Simulation summary

ordered Zr₀.₅Ti₀.₅Se₁.₅S₁.₅ (space group Pm) by DFT (LDA) -> V/N 19.8 Å^3/atom
ordered SrS₀.₅Se₀.₅ (space group P4/mmm) by DFT-PBEsol -> static dielectric constant κ 12.0
LaLuNb₂O₈ (space group I-4) by SevenNet-0+D3(BJ) (machine-learned potential) -> V/N 13.0 Å^3/atom
I₂SeSn₃Te (space group Cm) by OFR2 -> conduction-band effective mass 0.59 m0
ordered Ba₂Sb₀.₅P₀.₅ (space group P4/mmm) by DFT-PBEsol -> ΔHf -0.87 eV/atom
ordered Mg₀.₂Cd₀.₈Se (space group R3m) by DFT-HSE06 (remark: without LO-TO splitting) -> highest Γ-point phonon frequency 300 1/cm
ordered AlAs₀.₂₅Sb₀.₇₅ (space group I-42m), on the lattice of Ga4AsSb3 by PBEsol+D3(BJ) -> calculated Eg^dir 0.980 eV
Heusler Co₂FeSn (space group Fm-3m) by DFT-r2SCAN -> unit-cell edge length a 5.962 angstrom, mass density 9.165 g/cc, avg. NN distance rNN 2.582 angstrom
Ta2HfW3 (space group Cmmm), on the lattice of Ta2NbW3 by DFT-r2SCAN -> density of electronic states g(E) within roughly 0.2 eV on either side of the Fermi level 0.903 states/eV per atom, ħω_p (directional average) 7.274 eV, orientation-averaged ρλ product 6.245 10⁻¹⁶ Ω m²
Li2NaZnF6 (space group I4/m) by DFT-PBEsol -> ΔHf -2.25 eV/atom
BeMg₃S₂SeTe (space group Cm), +0.8% uniaxial strain along [010] by DFT-r2SCAN -> V/N 23.8 Å^3/atom
Cs6H4IBr (space group C2/m) by MACE-MPA-0 (machine-learned potential) -> ΔHf -0.71 eV/atom
CaNi3ZnAl (space group P2/m) by DFT-PBEsol -> bulk elastic modulus 114 GPa
CrF₆Ni (space group R-3), on the lattice of NiMoF6 by r2SCAN+SOC -> magnetic moment 0.00 μB/atom
BaLiSi (space group P6₃/mmc) by DFT-HSE06 -> density of electronic states g(E) within roughly 0.2 eV on either side of the Fermi level 0.880 states/eV per atom
Al₃Ti₄ (space group P6/mmm) by HSEsol -> calculated E_gap 0.00 eV